First-principles data

| compound | functional | TS Rh···C distance (bond cleavage) [Å] | magnitude of the imaginary frequency at the transition state in the rigid-slab approximation [cm-1] | net Bader charge of the adsorbate at the transition state [e] | ZPE correction to the forward barrier [eV] |
|---|---|---|---|---|---|
| Rh(CH2CHCHCH)_ads → Rh_ads + CH2CHCHCH_ads on rhodium (100) | rev-vdW-DF2 | 3.21 | 119 | -0.37 | -0.01 |